Simulation summary

| Compound | System | Functional | Remark | Defect charge q stable over the whole Si0.25Ge0.75 bandgap [e] |
|---|---|---|---|---|
| Ge dangling bond (backed by two Si and one Ge) with added F near the interface of SiO2 on relaxed Si0.25Ge0.75(001) | within Si0.25Ge0.75, 1.4 Å from interface no. 1 | hybrid DFT (HSE06) | one site in one model; shallow levels aren't counted; a lower structure may be missing | 0.00 |